Calculated properties

Mo2U4Na3CsO20 [No. 2]
functional: r2SCAN meta-GGA
elastic constant (C24): 0.5 GPa
elastic constant (C25): 2.6 GPa
elastic constant (C26): 16.8 GPa
elastic constant (C34): -5.1 GPa
elastic constant (C35): 7.3 GPa
elastic constant (C36): 13.5 GPa

MoTa5 [No. 10]
functional: r2SCAN meta-GGA
field gradient Vzz (Mo): 1.11 ×10²¹ V/m²
field gradient's asymmetry (Mo): 0.89
quadrupole coupling size (Mo): 0.590 MHz
highest NQR line (Mo): 0.159 MHz